DFT results

Pca2₁ Hf₀.₅Zr₀.₅O₂ with 6.25% Y on cation sites and 3.12% H on anion sites, cell and ions relaxed to zero stress, single Hf₁₅Zr₁₅Y₂O₆₂H₂ SQS cell / HSE06 (remark: not checked against measurements) / ε∞ (mean) 4.52